Simulation summary

At the PBEsol on HSE06 geometries level, interstitial Au in hexagonal gallium(III) nitride (charge +2, spin 1/2, about Cs symmetry, nucleus: N with 4 Ga at 1.92 to 1.95 Å, 2.91 Å from the atom with the most spin, mean of 2 alike) shows a ¹⁴N isotropic hyperfine coupling constant of 3.04 MHz, a ¹⁴N anisotropic hyperfine constant b (A∥ = a + 2b) of 2.24 MHz and a spin-up minus spin-down electron count in the atom's Voronoi cell of 0.041 electrons. At the DD-PBE0 on HSE06 geometries level, the Be-S pair (Be_Al–S_N) in wurtzite aluminum nitride in P6_3mc, #186 (charge +1, spin 1/2, about Cs symmetry, nucleus: N with 4 Al at 1.89 Å, 2.89 Å from the atom with the most spin) shows a ¹⁴N isotropic hyperfine coupling constant of 2.68 MHz, a ¹⁴N anisotropic hyperfine constant b (A∥ = a + 2b) of 2.23 MHz, a ¹⁴N quadrupole coupling constant e²qQ/h of 0.17 MHz and a spin-up minus spin-down electron count in the atom's Voronoi cell of 0.038 electrons. At the PBEsol on HSE06 geometries level, C on B's site next to S on N's site in BN in F-43m (charge +1, spin 1/2, about C3v symmetry, nucleus: N with 1 C at 1.46 Å and 3 B at 1.56 to 1.61 Å, 1.46 Å from the atom with the most spin, mean of 3 alike) shows a ¹⁴N isotropic hyperfine coupling constant of 8.75 MHz, a ¹⁴N anisotropic hyperfine constant b (A∥ = a + 2b) of 0.49 MHz, a ¹⁴N quadrupole coupling constant e²qQ/h of 2.51 MHz and a spin-up minus spin-down electron count in the atom's Voronoi cell of 0.011 electrons.